Relaxed structures from a DFT study of the aqueous oxidation of the Si-C bond of Si(OSiH3)2(OH)-CH3 (a cluster model of a low-k organosilicate) by HO2⁻; 3 further explicit waters, multistep oxidation

They can include metastable forms and fragments. Learned potentials proposed many of the starting structures.

The reactants' complex (1 C, 17 H, 8 O and 3 Si atoms, charge -1, singlet), relaxed in B3LYP-D4 in a continuum of water:
29
pbc="F F F"
O -0.152 0.207 -1.073
Si 0.1 1.171 0.18
O 1.125 0.463 1.275
Si 1.212 -0.426 2.647
O -1.311 1.451 1.01
Si -2.87 0.988 1.201
C 0.828 2.813 -0.272
O -1.51 -1.947 -0.67
O -0.985 -2.363 0.611
O -0.982 1.244 -3.372
O 1.406 -3.317 -0.227
O 1.919 -1.211 -1.856
H -0.107 -2.765 0.362
H 1.742 -1.779 2.35
H -0.118 -0.553 3.293
H 2.14 0.245 3.592
H -3.584 2.061 1.935
H -2.958 -0.269 1.985
H -3.528 0.782 -0.114
H 0.971 3.446 0.618
H 1.807 2.681 -0.76
H 0.169 3.35 -0.974
H -0.266 1.824 -3.672
H -0.658 0.872 -2.501
H -1.002 -1.077 -0.842
H 1.656 -2.578 -0.843
H 2.035 -3.252 0.508
H 1.131 -0.639 -1.597
H 1.789 -1.421 -2.793

The products' complex (1 C, 17 H, 8 O and 3 Si atoms, charge -1, singlet), relaxed in B3LYP-D4 in a continuum of water:
29
pbc="F F F"
O 0.864 1.659 -1.636
Si 0.459 1.06 -0.161
O 1.83 0.405 0.488
Si 2.403 -0.464 1.756
O 0.114 2.394 0.74
Si -0.803 2.95 1.982
C 0.447 -2.888 -1.287
O -0.736 0.009 -0.177
O -0.442 -1.946 -1.877
O -3.22 0.97 -0.272
O -1.291 -1.277 2.094
O 0.853 -0.286 -3.564
H 0.882 1.005 -2.38
H 1.856 0.055 3.035
H 2.042 -1.896 1.62
H 3.88 -0.337 1.77
H -1.395 1.823 2.746
H 0.057 3.752 2.886
H -1.892 3.812 1.461
H 0.023 -3.312 -0.361
H 0.614 -3.707 -2.003
H 1.421 -2.428 -1.046
H -0.603 -1.206 -1.211
H -2.282 0.622 -0.261
H -3.225 1.636 -0.974
H -1.411 -0.569 2.744
H -1.077 -0.795 1.246
H 0.283 -0.073 -4.317
H 0.35 -0.967 -3.04

An intermediate (1 C, 17 H, 8 O and 3 Si atoms, charge -1, singlet), relaxed in B3LYP-D4 in a continuum of water:
29
pbc="F F F"
O 0.732 -1.552 -1.596
Si -0.049 -0.923 -0.236
O -0.483 0.72 -0.318
Si -1.738 1.395 -1.153
O -1.615 -1.401 -0.917
Si -2.106 -2.361 -2.129
C -0.371 -1.841 1.373
O 1.6 -0.46 0.492
O 2.517 0.195 -0.428
O 0.244 2.356 1.809
O 2.18 2.906 -0.068
O 2.071 0.564 2.909
H 1.674 -1.325 -1.616
H -1.745 1.006 -2.583
H -1.52 2.863 -1.077
H -3.059 1.102 -0.548
H -1.561 -3.743 -2.02
H -3.591 -2.46 -2.081
H -1.743 -1.841 -3.476
H -0.466 -2.918 1.154
H 0.399 -1.715 2.146
H -1.34 -1.515 1.785
H 2.326 1.163 -0.315
H -0.067 1.725 1.12
H 0.834 1.803 2.37
H 1.479 2.87 0.629
H 1.753 3.329 -0.828
H 1.915 0.114 2.031
H 1.732 -0.056 3.571
